Computed values

Ag2CdGeTe4 in I-42m, -1.5% uniaxial strain along [100]; r2SCAN; elastic strain energy: 0.577 meV/atom; uniaxial stress (+ tensile, − compressive): -0.362 GPa
Pt3Ni4 in R3; EAM (force field); elastic tensor component C44: 46.70 GPa; Poisson's ratio (Voigt–Reuss–Hill average): 0.378; longitudinal wave velocity of the polycrystalline aggregate: 4.194 km s⁻¹; polycrystalline transverse sound velocity: 1.858 km s⁻¹; Debye temperature from elastic wave velocities: 270.7 K
YMnCuSb2 in I-4m2, #119; WC (remark: not the ground state); density of states N(E) averaged over approximately EF ± 0.2 eV: 0.756 states/eV per atom; spin polarisation of the electronic states near the Fermi level: -48.93 %; maximum local spin moment: 3.116 μB; magnetocrystalline anisotropy K per atom (K > 0 for an easy axis): -0.167 meV/atom; magnetocrystalline anisotropy constant K (K > 0 for an easy axis): -1.293 MJ/m³; local orbital moment on the most magnetic species: 0.042 μB
SnTe3 in P4/nmm, #129; r2SCAN; enthalpy of formation: -0.08 eV per atom